First-principles data

Formula  System  Functional  Remark  Enthalpy of mixing from the two-dimensional end members TiSnS4 and ZrSnS4 of the same structure type [meV per atom]
ZrTiSn2S8  atomically thin sheet  HSE06 hybrid DFT  doubtful: it includes the strain energy of another functional's geometry  3.762